r2SCAN on HSE06 geometries predicts that germanium on the nitrogen site (Ge_N) in beta-trisilicon tetranitride (charge +2, spin 1/2, on the N site with 3 Si at a mean 1.73 Å, about C1 symmetry, nucleus: N with 3 Si at 1.70 to 1.75 Å, 2.83 Å from the atom with the most spin) (remark: this charge is never the stable one) has a C_Q(¹⁴N) of -1.71 MHz and a ∫(ρ↑ − ρ↓) dV over the atom's Voronoi cell of 0.102 electrons.